Computed values

Calculations on CuAlSiO4 in Imma with LAK (remark: doubtful: it includes the strain energy of another functional's geometry) yield a formation energy of -2.31 eV/atom.
With hybrid DFT (HSE06), we obtain for orthorhombic ordered Cs0.5Na0.5Li2As0.5P0.5 in Pmm2, orthorhombic a formation energy of -0.58 eV/atom.
Calculations on Nb4B2SnO in P-6m2 with SOGGA yield a formation energy of -0.86 eV/atom.
Calculations on rhombohedral InBiS2 in R-3m, rhombohedral with mBEEF yield a formation energy of -0.30 eV/atom.